Simulation summary

Task: estimate the DFT (PBEsol) result for lanthanum yttrium oxide (P3̄m1, No. 164) (+0.5% biaxial strain in the (10-10) plane).
Answer: lattice constant c 11.89 Å, density 6.243 g/cm³, mean distance to the nearest neighbour 2.327 Å, shortest distance from Y to its first shell of neighbours 2.245 Å, longest distance from Y to its first shell of neighbours 2.249 Å and strain normal to the (10-10) plane -0.626 %